DFT results

Formula & Space group & Theory & Electrical resistivity at 300 K [μΩ cm] \\
\hline
MgZn2-type Na$_{2}$Ba & - & r2SCAN & 37.5 \\
Sc$_{8}$ZrN$_{6}$ & R$\bar{3}$, no. 148 & r2SCAN & 24.2 \\
Hf$_{5}$TaC$_{6}$ & C2/m, no. 12 & r2SCAN & 14.1 \\
Nd$_{3}$CuGa$_{3}$ & C2/m, no. 12 & r2SCAN & 144.1 \\
MgNiIr & P4322 & r2SCAN & 26.8 \\
Ti$_{3}$VC$_{4}$ & Cmmm, no. 65 & r2SCAN & 24.9 \\
La$_{7}$Se$_{8}$ & Fm$\bar{3}$m, no. 225 & r2SCAN & 41.2 \\
Li2AgIn & F-43m & r2SCAN & 8.0 \\
TiNb$_{3}$Al$_{2}$C$_{2}$ & P3m1, no. 156 & PBEsol & 24.5 \\
Mg2Cu3Zn & P63/mmc & r2SCAN & 8.4 \\
Ti$_{4}$MoN$_{4}$ & I4/m, no. 87 & PBEsol & 26.2 \\
LaPdGa$_{6}$ & P4/mmm, no. 123 & r2SCAN & 24.0 \\